Simulation summary

When TaTi2O6 (P42/mnm, No. 136) is calculated with DFT (r2SCAN), the magnetic moment is 0.11 μB per atom.
When aluminum substituting for silicon in La2RhSi3 (P6/mmm, No. 191) (1 in 12) is calculated with DFT (LDA), the density of states within about 0.4 eV of the Fermi level is 0.525 states/eV per atom.
We ran hybrid DFT (HSE06) on a (110) slab of Fe5Pt3PdNi (P4mm, No. 99) (5.6 Å film) (remark: doubtful: it includes the strain energy of another functional's geometry) and found that its surface energy is 1.92 J/m².
When Ti4V2PdAu (Pm, No. 6) is calculated with HSE12s, the density of states within about 0.4 eV of the Fermi level is 0.606 states/eV per atom.
When a slab model of the (001) surface of Ba3Au2Ge4 (about 9 Å thick (on the ordered crystal's own axes)) is calculated with DFT (r2SCAN), the density of states within about 0.2 eV of the Fermi level is 0.639 states/eV per atom.
We ran PET-MAD-S 1.6 (machine-learned potential) on Cd2SnPbAs2Sb2 (C2, No. 5) and found that its bulk modulus is 46 GPa.
When the (110) surface of Mg3Sc4Ru (P4/mmm) (9.1 Å film) is calculated with BEEF-vdW, the work function is 3.67 eV.
We ran MGGAC on Nb2CSe2 (R-3m, No. 166) and found that its computed band gap is 0.00 eV.
We ran HSE12 on a (100) slab of SrPSe3 (P21/c, No. 14) (11.5 Å film) and found that its computed band gap is 3.28 eV.
We ran BLYP on a neutral Ca vacancy (site 2 of 2) in SrCa4S5 (C2/m) (30-atom cell) (remark: doubtful: the moment doesn't fit the electron count, so bands are partly filled on this k-mesh) and found that its computed widest gap near the Fermi level is 2.576 eV and its computed gap between filled and empty levels is 0.000 eV.
When chromium substituting for platinum in Sr3CuPtO6 (C2/c, No. 15) (1 in 4) is calculated with DFT-PBEsol (remark: not the ground state; doubtful: the moment doesn't fit the electron count, so bands are partly filled on this k-mesh), the net spin moment of the cell is 5.679 μB and the largest spin moment on one atom is 1.581 μB.
We ran DFT (LDA) on a (11-20) slab of AgTlO2 (R-3m, No. 166) (5.1 Å film) and found that its electron affinity is 5.43 eV.
When gold substituting for platinum (site 2 of 3) in Sc2Pt5Ge (Pbam, No. 55) (5% Au) is calculated with DFT-PBEsol, the density of states within about 0.4 eV of the Fermi level is 0.516 states/eV per atom.
When a neutral Pt vacancy in Ra2ScPtO6 (Fm-3m) (40-atom cell, from the pure elements) is calculated with DFT (LDA) (remark: doubtful: it includes the strain energy of another functional's geometry), the formation energy is 8.23 eV.
We ran DFT (LDA) on a neutral Al vacancy (site 2 of 2) in InGaAl2P4 (R3m) (32-atom cell) (remark: doubtful) and found that its net spin moment of the cell is 0.999 μB.
We ran DFT-PBEsol on Pt substituting for Al (next to 6 Al and 8 Ru) in Ru2Al3 (I4/mmm) (6.67% Pt) and found that its density of states within about 0.4 eV of the Fermi level is 0.281 states/eV per atom.
We ran DFT-PBEsol on nitrogen substituting for carbon in Ti4AuZnC2 (P-6m2, No. 187) (1 in 8) and found that its substitution energy is -2.28 eV.
We ran MGGAC on Pd7Au6Sn3 (P4/mmm, No. 123) and found that its density of states within about 0.4 eV of the Fermi level is 0.344 states/eV per atom.
We ran DFT-PBEsol on manganese substituting for cobalt in CoPtNi2Al4 (P4mm, No. 99) (1 in 4) and found that its lattice constant a is 2.881 Å, its lattice constant c is 11.84 Å, its mean distance from the doped site to its 8 nearest neighbours is 2.448 Å and its change in volume per atom is 0.185 %.
When ordered Cd0.25Hg0.25Zn0.5Te0.75Se0.25 (Pm, No. 6) is calculated with GAM, the shear modulus (Hill average) is 15.39 GPa, the Young's modulus (Hill average) is 39.86 GPa, the highest zone-centre vibration of the computed cell is 161.2 cm⁻¹, the energy of mixing from CdHgZn2Te4 and CdHgZn2Se4 in the Pm structure is -4.016 meV/atom, the Poisson's ratio (Hill average) is 0.295 and the longitudinal speed of sound in a polycrystal is 3.067 km/s.
When K2MnCl4Br2 (I4/mmm) is calculated with PBEsol+U+SOC, the magnetic moment is 0.34 μB per atom.
When Al substituting for Ge (site 2 of 3) in SnGe3Te4 (Pm) (1 in 12) is calculated with rVV10, the substitution energy is 0.11 eV.
When neutral antisite germanium on the silicon sublattice (site 1 of 4) in Ge2Si (Cm, No. 8) (72-atom cell, Ge-rich) is calculated with DFT (r2SCAN), the formation energy is 0.06 eV.
When TaPt (Cmcm, No. 63) is calculated with DFT (r2SCAN), the computed band gap is 0.00 eV. As measured, TaPt (phase not stated) has a band gap of 0 eV (a metal, no gap).